DFT results

wurtzite GaN, Pd(Ga) center, charge +1, spin 1, about C3v symmetry, nucleus: N with 1 Pd at 1.97 Å and 3 Ga at 2.00 Å, 1.97 Å from the atom with the most spin
functional: DD-PBE0 on HSE06 geometries
¹⁴N Fermi contact hyperfine constant: 1.18 MHz
axial part b of the ¹⁴N hyperfine interaction (A∥ = a_iso + 2b): -1.72 MHz
quadrupolar coupling constant CQ for nitrogen-14: 4.19 MHz
net unpaired spin inside the atomic Voronoi polyhedron: 0.016 electrons